Computed values

EAM (force field) predicts that Fe6Co5Ni in Pmmm (+1.6% uniaxial strain along [010], other dimensions held) has an energy relative to the unstrained cell of 1.865 meV/atom and a uniaxial stress, positive in tension of 3.250 GPa.